Computed values

* Ba2VO4 in I4/mmm, #139, +2% equibiaxial strain in (100): DFT-r2SCAN largest local magnetic moment (spin contribution) 0.852 Bohr magnetons, elastic strain energy 6.892 meV atom⁻¹, mean in-plane stress σ_∥ (positive = tensile) 3.455 GPa